Computed values

Formula, Symmetry, Functional, ΔHf [eV/atom]
triclinic Mg2AsP7, #1, HSE06 hybrid DFT, -0.4
monoclinic Mo4S7Se, #8, rVV10, -0.9
tetragonal Al2RbKO4, #82, MACE-MPA-0 (machine-learned potential), -2.7
Ag2ZnSiS2Se2, C2, DFT (PBEsol), -0.4